DFT results

Within PBEsol, V2WNb2 in R-3m, No. 166 is found to have an electronic density of states near the Fermi level (within about 0.2 eV) of 1.256 states/eV per atom, a Hill-averaged shear modulus G_H of 41.10 GPa, a modulus of elasticity (Hill average) of 115.8 GPa, a C11 of 259.8 GPa, a C12 of 182.8 GPa and a C13 of 188.6 GPa.